Calculated properties

compound & symmetry & case & method & remark & result \\
\hline
SrVO3 & P21/m & (11-1) surface, ending in O over 2 O & r2SCAN+U & - & surface energy σ 0.60 J m-2 \\
ScYSe$_3$ & C2/m & Se$_{i}$ defect, in the growth that favours it most & r2SCAN+rVV10 with HSE06 band edges & further charges may be stable & defect formation energy with E$_F$ halfway between the VBM and CBM 1.46 eV \\